DFT results

With r2SCAN+U, we obtain for SrFe(CO3)2 (space group P-1, #2) a bulk modulus B of 90 GPa.

With r²SCAN, we obtain for K4P4O12·2H2O (space group P-1, #2) a bulk modulus B of 26 GPa.

Calculations on Nb2V3P2 (space group C2/m, #12) with r²SCAN yield a bulk modulus B of 215 GPa.

With r²SCAN, we obtain for MgMnPdPt (space group I-4m2, #119) a bulk modulus B of 138 GPa.

Calculations on Ti2AgZn (space group P4mm, #99) with r²SCAN yield a bulk modulus B of 117 GPa.

With r²SCAN, we obtain for Ca2NF (calcium nitride fluoride) (space group I41/amd, #141) a bulk modulus B of 75 GPa.

With r2SCAN+rVV10, we obtain for C6H4N10S2Zn (space group C2/c, #15) a bulk modulus B of 16 GPa.

Calculations on C5H8AgBrN2 (space group C2/c, #15) with r2SCAN+rVV10 yield a bulk modulus B of 13 GPa.